Simulation summary

| formula | space group | method | remark | result |
|---|---|---|---|---|
| MgSc₂Zr | P4mm | r2SCAN-L | - | formation enthalpy 0.00 eV/atom |
| Ta₃AsP₂ | Fdd2 | DFT-r2SCAN | - | highest phonon frequency at q = 0 for the cell used in the calculation 406.8 cm-1 |
| rubidium hexafluorohafnate | P-3m1 | DFT-r2SCAN | - | lowest optical-branch frequency at the BZ center (negative for an imaginary mode) 46.74 cm-1; orientationally averaged electronic relative permittivity εr,∞ 2.133; mean long-wavelength refractive index 1.460; linear birefringence (e-ray index minus o-ray index) -0.017 |
| BeZn₂Te₃ | Cmc2₁ | PET-OMat-S+D3(BJ) (machine-learned potential) | - | V/N 25.9 A^3/atom |
| Rh4CuAl5 | P-6m2 | DFT-PBEsol | - | formation enthalpy -0.65 eV/atom |
| YTa₂Ru₃ | P4/mmm | OFR2 | - | formation enthalpy -0.39 eV/atom |
| MgCd₇SSe₇ | P3m1 | DFT-HSE06 | without LO-TO splitting | highest Γ-point phonon frequency 304 cm-1 |
| CuAl₂PS₂ | I-4m2 | WC | - | lowest optical-branch frequency at the BZ center (negative for an imaginary mode) 82.17 cm-1 |